OFR2 gives Fe1 Ru3 Si5 W1 (P4mm) a N(E) within ~0.2 eV of E_F of 0.434 states/eV per atom.

HSEsol gives Cu4 P3 Sr1 (P4/mmm) a N(E) within ~0.2 eV of E_F of 0.215 states/eV per atom.

r²SCAN predicts that Pd3 S1 (Cmcm) (-3% uniaxial strain along [100]) has a N(E) within ~0.2 eV of E_F of 0.331 states/eV per atom, a strain energy E_s of 6.866 meV atom⁻¹ and a uniaxial stress σ (positive in tension) of -4.973 GPa.

GGA-PBEsol gives In2 O1 Sn1 (P63/mmc) a N(E) within ~0.2 eV of E_F of 0.351 states/eV per atom.

r²SCAN gives Co1 Pt3 (I4/mmm) a N(E) within ~0.2 eV of E_F of 1.016 states/eV per atom, a mean Fermi speed of 3.195 10⁵ m/s, a spin polarization near the Fermi level of -29.82 %, a G_VRH of 93.22 GPa, a Hill-averaged Young's modulus of 248.0 GPa and an elastic tensor component C11 of 327.3 GPa.

HSE predicts that Mo2P (I4/mcm) (on the lattice of Mo2B) has a N(E) within ~0.2 eV of E_F of 0.450 states/eV per atom.

GGA-PBEsol predicts that TiZr2C2 (Immm) (+3% biaxial strain in the (001) plane) has a N(E) within ~0.2 eV of E_F of 0.517 states/eV per atom, a strain energy E_s of 31.75 meV atom⁻¹ and an average in-plane normal stress (+ tensile, − compressive) of 11.44 GPa.

GGA-PBEsol gives Fe3Ni (Immm) (at 4 GPa) a N(E) within ~0.2 eV of E_F of 1.126 states/eV per atom, a mean Fermi speed of 2.516 10⁵ m/s, a spin polarization near the Fermi level of -39.97 % and a highest spin magnetic moment among all atomic sites of 2.514 μ_B.

r2SCAN-L predicts that Ga1 Se1 (Fm-3m) has a N(E) within ~0.2 eV of E_F of 0.444 states/eV per atom, a mean Fermi speed of 8.999 10⁵ m/s and a relative energy vs. the I4/mmm polymorph of 39.21 meV atom⁻¹.

LDA (VWN) predicts that Ge1 Nb7 (I4/mmm) has a N(E) within ~0.2 eV of E_F of 1.146 states/eV per atom.

HSE predicts that Al3 La2 Zn5 (P-4m2) (at 3 GPa) (remark: doubtful) has a N(E) within ~0.2 eV of E_F of 0.314 states/eV per atom.

HSE predicts that As1 Te1 (Fm-3m) (-1% uniaxial strain along [001]) has a N(E) within ~0.2 eV of E_F of 0.465 states/eV per atom, a mean Fermi speed of 16.40 10⁵ m/s, a strain energy E_s of 0.665 meV atom⁻¹ and a uniaxial stress σ (positive in tension) of -1.284 GPa.